hybrid DFT (HSE06) predicts that Ni2FeSe3 [P21/m] has a computed E_g of 0.0 eV.